DFT results

| Formula | Symmetry | Functional | Remark | Formation energy [eV/atom] |
|---|---|---|---|---|
| Cr4Ga | I4/m | RPA@PBEsol | doubtful: it includes the strain energy of another functional's geometry | 0.12 |
| Rb3SF | Pm-3m | r2SCAN meta-GGA | - | -1.84 |
| AgCuAlInS4 | I-4 | MACE-MPA-0 (machine-learned potential) | - | -0.61 |
| Nb2CuAl3 | R-3m | MACE-MPA-0 (machine-learned potential) | - | -0.39 |
| Sm2MnIr2 | C2/m | PET-OMat-S (machine-learned potential) | - | -0.56 |
| ordered PbS0.375Se0.5Te0.125 | P4/mmm | SCAN+rVV10 | - | -0.54 |
| C12H24N2Se2 | P-1 | PBEsol+D3(BJ) | doubtful: it includes the strain energy of another functional's geometry | -0.14 |
| Fe4Ni2AlGa | P-4m2 | r2SCAN meta-GGA | - | -0.24 |
| ordered In0.75Al0.25P0.5Sb0.5 | C2 | DFT-LDA | doubtful: it includes the strain energy of another functional's geometry | -0.14 |
| IrRu7 | Fm-3m | r2SCAN meta-GGA | - | 0.07 |
| CaZn3Se3Te | R3m | PET-OMAD-S (machine-learned potential) | - | -0.80 |
| Hf3NbO8 | Cmmm | SevenNet-0 (machine-learned potential) | - | -3.19 |